CPb3 (space group Pmmn) by rev-vdW-DF2 -> calculated band gap 0.00 eV
SrLa2Mg3Pd6Hg3 (space group F222) by SevenNet-0 (machine-learned potential) -> bulk modulus 72 GPa
Mg2Ru2P (space group C2/m), neutral O interstitial (O_i), 30-atom simulation cell by LDA -> density of states within about 0.4 eV of the Fermi level 0.393 states/eV per atom
NbPd14Ag (space group P4/mmm), neutral Pd monovacancy (V_Pd) (site 3 of 5), 32-atom simulation cell by r2SCAN -> density of states within about 0.4 eV of the Fermi level 1.026 states/eV per atom
(0 0 1)-oriented YNi4Sn6 surface (space group I-42m), 13.9 Å thin film by HSE06 -> density of states within about 0.2 eV of the Fermi level 0.365 states/eV per atom
YSc2In3N6 (space group Pmmm) by r2SCAN -> calculated widest gap near the Fermi level 0.619 eV, calculated gap between filled and empty levels 0.619 eV
Sc6CoAg2 (space group Amm2), neutral Sc monovacancy (V_Sc) (site 4 of 4), 27-atom supercell, elemental reference states by r2SCAN -> formation energy 1.75 eV
ZrPdSi (space group Pnma) by HISS -> calculated gap between filled and empty levels 0.000 eV